First-principles data

Formula  System  Theory  Remark  Result
gas-phase reaction CH3C(CH3)NC(CH3)O → CH3C(CH3)NCO + CH3  -  a collision-limit estimate on r2SCAN-D4//PBE0-D3(BJ) with Lindemann falloff  not checked against measurements  log₁₀ k_ub (s⁻¹), upper bound at T = 300 °C and p(N2) = 100 Pa -4.8
bare Ta(110) surface  surface Ta atom (bonded to 10 Ta, and to Al of the adsorbate; level with the adsorbate-free surface's top heavy atom; one of 2 alike) beside reacted AlCl3 (split into Al (on Ta) and 3 × Cl (on Ta)), coverage 0.81 per nm²  r2SCAN on r2SCAN+rVV10 geometries  other products may be lower  ground-state Bader charge of Ta -0.20 e; Bader charge on Ta in the core-hole state, including the charge of the hole -1.03 e